DFT results

Crystal & Space group & System & Theory & Remark & Result \\
\hline
Ag$_{3}$Mg$_{2}$Sc$_{3}$ & P$\bar{1}$, triclinic & neutral antisite Ag on the Sc sublattice (next to 6 Ag, 4 Mg and 4 Sc), 32-atom supercell & r²SCAN & - & D(E) averaged from about 0.4 eV below to about 0.4 eV above E$_{F}$ 0.694 states/eV per atom \\
Ca2MnSbO6 & C2/m & As substituting for Sb, 1 in 4 & TASK & not the ground state & M$_{tot}$ per cell 16 Bohr magnetons; maximum site-projected spin moment 3.845 Bohr magnetons \\
AgO$_{8}$ScTe$_{2}$ & Cmmm, orthorhombic & (010)-oriented surface, 10.7 Å thick & HSE06 & doubtful: it includes the strain energy of another functional's geometry & E$_{surf}$ 0.2 J m-2 \\
Ir$_{3}$Nb & P6$_{3}$/mmc, hexagonal & (10$\bar{1}$0)-oriented surface, 9.6 Å thick & TM & doubtful: it includes the strain energy of another functional's geometry & E$_{surf}$ 3.5 J m-2 \\
AgGaMgPt & F$\bar{4}$3m, cubic & - & r²SCAN & - & calculated E$_{gap}$ 0.0 eV \\
As$_{2}$Cu$_{2}$Sr & P4/nmm, tetragonal & (100)-oriented surface, 4.2 Å thick & r2SCAN+SOC & doubtful: it includes the strain energy of another functional's geometry & E$_{surf}$ 0.7 J m-2 \\
CdNa$_{2}$Sb$_{2}$Yb & Pmc2$_{1}$, orthorhombic & Cd-site In, substituted fraction x = 1/4 & GGA-PBEsol & doubtful & calculated gap between the highest occupied and lowest unoccupied levels 0.000 eV \\
Co$_{3}$NiPd$_{2}$Pt$_{2}$ & P$\bar{4}$m2, tetragonal & Pd-site In, substituted fraction x = 1/8 & GGA-PBEsol & - & ΔE$_{sub}$ -0.1 eV \\
Co$_{7}$Fe & P$\bar{6}$m2, hexagonal & (11$\bar{2}$0)-oriented surface, 6.1 Å thick & HISS & - & vacuum work function 3.9 eV \\
LaY4Au5 & - & (110) film, about 10 Å thick, with Ag for the outermost Au & MS0 & - & vacuum work function 3.2 eV \\
Al4NP3 & R3m & (11-20) surface, 7.4 Å film & r²SCAN & - & electron affinity 3.9 eV \\
MoPd$_{7}$ & I4/mmm, tetragonal & - & HSE06 & - & calculated E$_{gap}$ 0.0 eV \\